{"compound": "ZrFeRh4", "space_group": "F-43m", "method": "GAM", "formation enthalpy [eV/atom]": -0.17}
{"compound": "tetragonal La4Ni8AgHgSb6", "space_group": "I-42m", "method": "PBEsol", "formation enthalpy [eV/atom]": -0.65}
{"compound": "tetragonal Mn3Ag2", "space_group": "I4/mmm", "method": "r2SCAN", "formation enthalpy [eV/atom]": 0.12}
{"compound": "orthorhombic NiPtAgCuGa4", "space_group": "Pmm2", "method": "PBEsol", "formation enthalpy [eV/atom]": -0.19}
{"compound": "monoclinic FeCoNi4", "space_group": "P21/m", "method": "PET-OMat-S (machine-learned potential)", "formation enthalpy [eV/atom]": -0.04}
{"compound": "CrAl", "space_group": "Fd-3m", "method": "r2SCAN", "formation enthalpy [eV/atom]": -0.17}
{"compound": "AsOF", "space_group": "P21", "system": "started as P1", "method": "LDA", "remark": "doubtful: it includes the strain energy of another functional's geometry", "formation enthalpy [eV/atom]": -1.76}
{"compound": "monoclinic Hf2S3Te", "space_group": "C2/m", "method": "LDA", "remark": "doubtful: it includes the strain energy of another functional's geometry", "formation enthalpy [eV/atom]": -1.46}
{"compound": "RbLuTe2", "space_group": "P63/mmc", "method": "BEEF-vdW", "formation enthalpy [eV/atom]": -1.33}
{"compound": "tetragonal V5ReRu4", "space_group": "P4/mmm", "method": "PBEsol", "formation enthalpy [eV/atom]": -0.25}
{"compound": "MgPd4Cu4", "space_group": "I4/mmm", "method": "vdW-DF2", "remark": "doubtful: it includes the strain energy of another functional's geometry", "formation enthalpy [eV/atom]": -0.17}
{"compound": "trigonal CdBe7S5Se3", "space_group": "P3m1", "method": "PBEsol", "formation enthalpy [eV/atom]": -0.87}